DFT results

Q: What does PET-MAD-S 1.6 (machine-learned potential) give for mercury zinc selenide (HgZnSe2) (space group P3m1, #156)?
A: The E_form is -0.53 eV/atom.